Calculations on In$_2$Ni$_3$Se$_2$ shandite with PBEsol yield an average DOS within approximately ±0.2 eV of the Fermi level of 0.537 states/eV per atom.
Calculations on InNiRhCd (space group F$\bar{4}$3m, no. 216) with rMS-RPBEl yield an average DOS within approximately ±0.2 eV of the Fermi level of 0.617 states/eV per atom and a mean Fermi speed of 4.422 10⁵ m/s.
Calculations on Mo$_3$Nb (space group P4/mmm, no. 123) with PBEsol yield an average DOS within approximately ±0.2 eV of the Fermi level of 0.500 states/eV per atom, a mean Fermi speed of 7.302 10⁵ m/s, a Voigt–Reuss–Hill shear modulus of 112.5 GPa, an E$_{Hill}$ of 294.4 GPa, a C$_{11}$ of 399.6 GPa and a C$_{12}$ of 218.1 GPa.
With LDA, we obtain for CrB-type TaB ([100], [010] shear strain component = +4.5%) an average DOS within approximately ±0.2 eV of the Fermi level of 0.212 states/eV per atom and a mean Fermi speed of 6.513 10⁵ m/s.
Calculations on Sc$_3$Te (space group Cmcm, no. 63) with r2SCAN yield an average DOS within approximately ±0.2 eV of the Fermi level of 1.118 states/eV per atom, a Voigt–Reuss–Hill shear modulus of 37.88 GPa, an E$_{Hill}$ of 96.06 GPa, a Poisson's ratio (Voigt–Reuss–Hill average) of 0.268, a polycrystalline P-wave velocity of 5.110 km/s and a speed of sound (shear waves, polycrystal) of 2.877 km/s.
Calculations on Sn$_2$Ge$_5$C (space group Cmm2, no. 35) (+1.6% (100) biaxial strain, out-of-plane dimension fixed) with AM05+SOC yield an average DOS within approximately ±0.2 eV of the Fermi level of 0.151 states/eV per atom.
With rev-vdW-DF2, we obtain for NbZrGe$_2$Sb$_2$ (space group P4mm, no. 99) (-1% isotropic strain within the (001) plane) an average DOS within approximately ±0.2 eV of the Fermi level of 0.304 states/eV per atom, an E$_{strained}$ − E$_{unstrained}$ of 2.801 meV per atom and a half-trace of the in-plane stress tensor (compression negative) of -2.284 GPa.
With WC, we obtain for KAg2Cu3P2 (space group R-3m) an average DOS within approximately ±0.2 eV of the Fermi level of 0.100 states/eV per atom.
With rSCAN, we obtain for AlB2-type TiB2 (space group P6/mmm) an average DOS within approximately ±0.2 eV of the Fermi level of 0.132 states/eV per atom.
Calculations on In$_2$ZnLaCd (space group I$\bar{4}$m2, no. 119) with PBEsol+D3(BJ) yield an average DOS within approximately ±0.2 eV of the Fermi level of 0.262 states/eV per atom.
Calculations on A15 AuTa$_3$ with LDA yield an average DOS within approximately ±0.2 eV of the Fermi level of 1.444 states/eV per atom.
With r2SCAN, we obtain for Pt$_2$Ta (space group Cmcm, no. 63) (uniaxial strain ε = +0.75% along [100]) an average DOS within approximately ±0.2 eV of the Fermi level of 0.357 states/eV per atom, an E$_{strained}$ − E$_{unstrained}$ of 0.964 meV per atom and a longitudinal stress in uniaxial tension (+) or compression (−) of 2.586 GPa.
With r2SCAN, we obtain for Sc3IrGa2Al3 (space group P-62m) an average DOS within approximately ±0.2 eV of the Fermi level of 0.324 states/eV per atom.
Calculations on Ti$_2$Hf$_2$O (space group P4/mmm, no. 123) (with the lattice vectors of Hf$_2$Zr$_2$O) with BEEF-vdW yield an average DOS within approximately ±0.2 eV of the Fermi level of 0.907 states/eV per atom.
With r2SCAN, we obtain for CuIn (space group P-1) (on the lattice of AuIn) an average DOS within approximately ±0.2 eV of the Fermi level of 0.330 states/eV per atom and a mean Fermi speed of 10.09 10⁵ m/s.
With r2SCAN, we obtain for AuHfSc$_2$ (space group P4/mmm, no. 123) an average DOS within approximately ±0.2 eV of the Fermi level of 1.065 states/eV per atom and a mean Fermi speed of 2.734 10⁵ m/s.
Calculations on CuAuPd (space group I4mm, no. 107) (with the lattice vectors of PdAuAg) with LAK yield an average DOS within approximately ±0.2 eV of the Fermi level of 0.417 states/eV per atom and a mean Fermi speed of 6.826 10⁵ m/s.
With optB88-vdW, we obtain for Au2CdGeTe4 (space group I-42m) an average DOS within approximately ±0.2 eV of the Fermi level of 0.140 states/eV per atom.
Calculations on SbRh$_3$ (space group Pm$\bar{3}$m, no. 221) with PBEsol yield an average DOS within approximately ±0.2 eV of the Fermi level of 0.614 states/eV per atom and a mean Fermi speed of 3.130 10⁵ m/s.
With PBEsol, we obtain for delta-Ni$_3$Nb (-1.6% isotropic strain within the (010) plane) an average DOS within approximately ±0.2 eV of the Fermi level of 0.660 states/eV per atom, an E$_{strained}$ − E$_{unstrained}$ of 8.364 meV per atom and a half-trace of the in-plane stress tensor (compression negative) of -7.109 GPa.
With r2SCAN, we obtain for La$_2$Ge$_2$Se (space group R$\bar{3}$m, no. 166) (with the lattice vectors of La$_2$Ge$_2$Te) an average DOS within approximately ±0.2 eV of the Fermi level of 0.380 states/eV per atom.
Calculations on PtSrBaI (space group P2$_1$/m, no. 11) with r2SCAN yield an average DOS within approximately ±0.2 eV of the Fermi level of 0.379 states/eV per atom.
Calculations on SrCaAuGa (space group R3m) (on the lattice of SrCaRhGa) with optB86b-vdW yield an average DOS within approximately ±0.2 eV of the Fermi level of 0.877 states/eV per atom and a mean Fermi speed of 3.506 10⁵ m/s.
With r2SCAN+SOC, we obtain for CaLa2Zn3 (space group P4/mmm) an average DOS within approximately ±0.2 eV of the Fermi level of 0.775 states/eV per atom.